Q: What does RPBE give for Sb_6 on clean Ti-terminated TiN(111) (lowest form found, unreacted with the surface) (remark: the same calculation in r2SCAN+rVV10 missed its lab check; a larger cell may hold a lower, longer shape; the program warned about an electronic state; the slab's magnetism may be an artefact)?
A: The island binding energy per atom with respect to well-separated adatoms (> 0 if bound) is -0.08 eV and the reaction energy for cluster(N) → cluster(N−1) + isolated adatom, all adsorbed is -0.18 eV.

Task: estimate the DFT (PBEsol) result for Ta_4 on clean Si(100)-p(2×2) with buckled dimers (lowest form found, unreacted with the surface) (remark: the same calculation in r2SCAN+rVV10 missed its lab check; may include a change of the surface itself; an atom lies within the surface; the flat form isn't level).
Answer: island binding energy per atom with respect to well-separated adatoms (> 0 if bound) 0.35 eV

Q: What does rev-vdW-DF2 give for a 3-atom Rh cluster on bare Si0.5Ge0.5(100), with buckled dimers (p(2×2)) (lowest form found, including any reaction with the surface) (remark: the same calculation in r2SCAN+rVV10 missed its lab check; an atom lies within the surface; may include a change of the surface itself; it reacts with the surface, and a lower structure may well be missing)?
A: The island binding energy per atom with respect to well-separated adatoms (> 0 if bound) is 0.79 eV.

Q: What does HSE06+D3(BJ)//r²SCAN+rVV10 give for the Mo_4 cluster on a 1T-HfS2 monolayer (lowest form found, unreacted with the surface) (remark: the same calculation in r2SCAN+rVV10 missed its lab check; rests on an intact structure that is metastable against reacting with the surface; the program warned about an electronic state)?
A: The island binding energy per atom with respect to well-separated adatoms (> 0 if bound) is 0.16 eV, the E_bind per atom, free-atom reference (positive = stable) is 3.47 eV and the ΔE of fission into supported clusters of size 2 and 2 is 2.36 eV.